DFT results

[LDA] ordered Cd0.6Zn0.4Se0.2Te0.8 in I-4m2: me* = 0.07 m_e
[HSE06] Ge2BiSbSe5 in Cm: me* = 0.14 m_e
[LDA] aluminum monoxycarbide in P-4m2: me* = 0.26 m_e
[r²SCAN] Y3Sc2AlN6 (yttrium scandium aluminum nitride) in Cmmm: me* = 0.26 m_e
[HSE06] CsNaCdO2 in C2/m: me* = 0.32 m_e
[PBEsol] ordered In0.4Ga0.4Al0.2N in Imm2: me* = 0.11 m_e
[TM] Al4BAs5 in R3m: me* = 0.12 m_e
[TASK] CaCu2SiSe4 in I-42m: me* = 0.22 m_e
[r²SCAN] K2Te5 (potassium telluride) in C2/m: me* = 0.17 m_e
[r²SCAN+rVV10] AlSc3O6 (aluminum scandium oxide) in R3: me* = 2.37 m_e
[r²SCAN] NaTlSe2 (sodium thallium selenide) in R-3m: me* = 0.33 m_e
[PBEsol+U] Zn6SSe4Te in P3m1: me* = 0.11 m_e
[r²SCAN] ordered KCaSb0.5As0.5 in P4mm: me* = 0.28 m_e
[PBEsol] In4AlP4Sb in Imm2 (remark: doubtful: the gap is so narrow that the bands may be inverted): me* = 0.05 m_e
[PBEsol] Al2NP in Pmc21: me* = 0.24 m_e
[HSE06] CsCa2TaO5 (cesium calcium tantalum oxide) in Immm: me* = 0.86 m_e
[PBEsol] Cs2K2NaLi3Te4 in Fmm2: me* = 0.24 m_e
[PBEsol] ordered AlP0.8As0.2 in Imm2 (remark: doubtful): me* = 0.31 m_e
[BLYP] CaMg2Al2Se6 in P1: me* = 0.32 m_e
[AK13] CsScTe2 (cesium scandium telluride) in P63/mmc: me* = 1.09 m_e
[r²SCAN] In2LuAlSe6 (indium lutetium aluminum selenide) in R3: me* = 0.14 m_e
[WC] RbLiTlSb (rubidium lithium thallium antimonide) in R3m: me* = 0.27 m_e
[vdW-DF2] Ba2LuPO6 in Fm-3m: me* = 0.39 m_e
[EV93] ordered Zn0.625Hg0.375S in P3m1: me* = 0.18 m_e
[PBEsol] SnTiGe2O8 in Imm2: me* = 0.53 m_e
[mBJ] Sr3PbO4 (strontium lead oxide) in Amm2: me* = 1.04 m_e
[r²SCAN+D3(BJ)] PdTeBr2 in P21/m: me* = 0.50 m_e
[LMBJ] ordered LiMg0.5Zn0.5N in R3m: me* = 0.29 m_e
[PBEsol] Mg2ZrO4 in C2/m: me* = 0.74 m_e
[r²SCAN] strontium zinc oxide in R-3m: me* = 0.54 m_e
[r²SCAN+D4] ordered Ba3Mg0.5Zn0.5O4 in R32: me* = 0.63 m_e
[PBEsol] GaB5P6 in P31m: me* = 0.30 m_e